1. WCo$_{17}$Si$_6$B$_3$ in Amm2, #38, spin-unpolarized: r2SCAN formation energy from the elements -0.11 eV per atom
2. Y6InSi2 in Immm: r2SCAN incompressibility 62 GPa
3. LiNbO3-type ZnSnO3 in R3c, interstitial Be: a hydrogen-like model (on r2SCAN's band mass) (remark: a hydrogen-like estimate) donor ionization energy 0.01 eV, depth of the defect's deepest level from the nearer band edge 0.05 eV
4. Fe$_3$CrV$_4$O$_{16}$ in C2, #5: r2SCAN+U incompressibility 151 GPa
5. KCaFe4P4 in P4/mmm: PBEsol volume per atom 15.6 A^3/atom
6. LiHf$_2$Al$_3$ in R-3m, #166: r2SCAN degree of current spin polarization (negative when minority-spin dominated) 0.00 %, ħω_p (minimum over directions) 2.57 eV, ħω_p (largest principal component) 3.09 eV, product of bulk resistivity and electron mean free path 25.2 10⁻¹⁶ Ω m², ρ × λ (best axis) 23.1 10⁻¹⁶ Ω m², worst-axis ρλ product 30.6 10⁻¹⁶ Ω m²
7. SrTa$_2$Ir$_2$ in I4/mmm, #139, (001) facet: r2SCAN r2SCAN E$_{ads}$(CH$_4$, molecular) -0.12 eV
8. Hf$_2$Zr$_8$NiSb$_5$ in I422, #97: r2SCAN crystallographic density D$_x$ 8.53 g cm⁻³, decomposition energy ΔE$_d$ (compound minus competing phases) 35 meV/atom, cohesive energy (E$_{coh}$) 5.43 eV per atom, total DOS at the Fermi energy 0.60 per eV per atom